When Al2 Br8 K1 Tl1 (R-3) is calculated with r²SCAN+rVV10, the electron effective mass m* is 2.60 m_0.

We ran r2SCAN on Cu1 Hf1 Mn1 S4 (Imma) and found that its avg. Bader charge (Cu) is 0.63 e, its avg. Bader charge (Mn) is 1.33 e, its avg. Bader charge (Hf) is 2.24 e and its avg. Bader charge (S) is -1.05 e.

When Np1 O5 Rb1 Ti1 (C2/c) is calculated with r2SCAN, the convex hull distance ΔE_hull is 77 meV per atom, the cohesive energy is 6.06 eV atom⁻¹, the density ρ is 5.53 g cm⁻³ and the E_form (SOC) is -3.082 eV atom⁻¹.

We ran r²SCAN + spin-orbit coupling on Rb2 S4 U1 (I4/mmm) and found that its spin splitting of the valence band is 0.00 meV, its valence-band spin-splitting constant is 0.00 eV Å, its conduction-band spin splitting is 0.00 meV and its spin-splitting coefficient αCB is 0.00 eV Å.

We ran r2SCAN on SrCaY2In4 (R-3m) and found that its elastic constant C11 is 92.5 GPa, its elastic constant C12 is 30.4 GPa, its elastic constant C13 is 20.7 GPa, its elastic constant C33 is 97.9 GPa, its elastic constant C44 is 20.3 GPa and its elastic constant C14 is -15.0 GPa.

When Cr2 Mg1 Pd8 (C2/m) is calculated with r2SCAN, the elastic constant C44 is 84.2 GPa, the elastic constant C55 is 41.7 GPa, the elastic constant C66 is 83.8 GPa, the elastic constant C15 is -16.1 GPa, the elastic constant C25 is 2.6 GPa and the elastic constant C35 is 18.5 GPa.

We ran r²SCAN+rVV10 on the 119Sn Mössbauer spectrum of SrBi2SnS6 (R3) and found that its Sn isomer shift δ (vs. CaSnO3 or SnO2) is 1.10 mm/s, its ΔEQ(Sn) is 0.01 mm/s, its EFG Vzz (Sn) is -0.149 ×10²¹ V/m² and its asymmetry parameter η of the Sn EFG tensor is 0.00.

When Cl15 Ni1 Zr6 (Im-3m) is calculated with r2SCAN, the nickel 3d occupation number per atom is 8.6, the EF-referenced center of mass of the occupied Ni 3d partial DOS is -3.62 eV, the zirconium 4d occupation number per atom is 2.5, the EF-referenced center of mass of the occupied Zr 4d partial DOS is -4.14 eV, the chlorine 3p occupation number per atom is 5.4 and the EF-referenced center of mass of the occupied Cl 3p partial DOS is -5.23 eV.

When Al2 Ti5 (C2/m) is calculated with r2SCAN, the bare plasma frequency ωpl is 1.93 eV, the root-mean-square Fermi velocity is 1.85 ×10⁵ m/s, the ρ·λ is 26.5 ×10⁻¹⁶ Ω m², the plasma frequency along the direction where it is lowest is 1.42 eV, the ħω_p (max) is 2.30 eV and the product of bulk resistivity and mean free path (ρ0λ) along the optimal axis is 19.6 ×10⁻¹⁶ Ω m².

We ran r²SCAN+U on Cl3 Co1 Tl1 (P63/mmc) and found that its Bader volume averaged over Tl sites is 31.6 Å3, its Bader volume averaged over Co sites is 10.3 Å3 and its Bader volume averaged over Cl sites is 27.3 Å3.

When Ga6 Ge1 Mg2 (Immm) is calculated with r2SCAN, the shortest Ga–Ga distance is 2.72 Å, the Ga–Ge nearest-neighbor distance is 2.79 Å and the Mg–Ge nearest-neighbor distance is 2.93 Å.

We ran r2SCAN on Au1 Ge3 Pd4 Sr2 (P-4m2) and found that its palladium 4d occupation number per atom is 9.4, its EF-referenced center of mass of the occupied Pd 4d partial DOS is -3.33 eV, its gold 5d occupation number per atom is 9.8, its EF-referenced center of mass of the occupied Au 5d partial DOS is -4.45 eV, its germanium 4s occupation number per atom is 1.6 and its EF-referenced center of mass of the occupied Ge 4s partial DOS is -8.74 eV.

When Ag1 F4 Fr3 (Immm) is calculated with r2SCAN, the electron effective mass m* is 0.48 m_0.

We ran r²SCAN + spin-orbit coupling on Cs2Ag2SrBr6 (C2/m) and found that its spin splitting of the valence band is 0.00 meV, its valence-band spin-splitting constant is 0.00 eV Å, its conduction-band spin splitting is 0.00 meV and its spin-splitting coefficient αCB is 0.00 eV Å.

We ran r²SCAN+rVV10 on Y4IrTe2S (P2/m) and found that its interband imaginary permittivity ε″ at 3 eV is 9.9 and its interband imaginary permittivity ε″ at 5 eV is 11.

When GdYO3 (Pnma) is calculated with r2SCAN, the avg. Bader charge (Gd) is 2.12 e, the avg. Bader charge (Y) is 2.20 e and the avg. Bader charge (O) is -1.44 e.

We ran r²SCAN+rVV10 on ordered Cs0.5Li0.5CeS2 (Cmcm) and found that its theoretical band gap Eg is 0.50 eV.

When TiCuGa (P63/mmc) is calculated with r2SCAN, the modulus of rigidity is 82.9 GPa, the elastic modulus (E) is 206 GPa, the Poisson ratio is 0.25, the density ρ is 6.98 g cm⁻³, the B is 133 GPa and the AU is 0.10.

We ran r2SCAN on FePd8Au2 (C2/m) and found that its theoretical band gap with SOC is 0.00 eV.

We ran r2SCAN on Au1 Sb1 Sn4 (Cmcm) and found that its avg. Bader charge (Au) is -0.77 e, its avg. Bader charge (Sn) is 0.21 e and its avg. Bader charge (Sb) is -0.05 e.

We ran r2SCAN on As4 Hf2 Pd4 Ti1 (Pm) and found that its hafnium 5d occupation number per atom is 3.0, its EF-referenced center of mass of the occupied Hf 5d partial DOS is -3.24 eV, its titanium 3d occupation number per atom is 2.9, its EF-referenced center of mass of the occupied Ti 3d partial DOS is -2.23 eV, its palladium 4d occupation number per atom is 9.2 and its EF-referenced center of mass of the occupied Pd 4d partial DOS is -3.76 eV.

When Mg2Pd3Ag (P-3m1) is calculated with r2SCAN, the palladium 4d occupation number per atom is 9.6, the EF-referenced center of mass of the occupied Pd 4d partial DOS is -2.94 eV, the silver 4d occupation number per atom is 9.8 and the EF-referenced center of mass of the occupied Ag 4d partial DOS is -4.82 eV.

When C8H18I4Si2 (P-1) is calculated with r²SCAN+rVV10, the EFG Vzz (Si) is -7.50 ×10²¹ V/m² and the asymmetry parameter η of the Si EFG tensor is 0.39.

We ran r2SCAN on Co2 Mg2 Sn1 (P4/mbm) and found that its bare plasma frequency ωpl is 2.16 eV, its root-mean-square Fermi velocity is 2.01 ×10⁵ m/s, its ρ·λ is 24.5 ×10⁻¹⁶ Ω m², its plasma frequency along the direction where it is lowest is 1.18 eV, its ħω_p (max) is 2.50 eV and its product of bulk resistivity and mean free path (ρ0λ) along the optimal axis is 19.2 ×10⁻¹⁶ Ω m².